Calculated properties

PBE gives In₄AlP₃As₂ (space group R3m) ((0001) biaxial strain, ε = -1.6%) (remark: doubtful: the gap is so narrow that the bands may be inverted) a hole effective mass mh* harmonically averaged over directions of 0.101 m_0.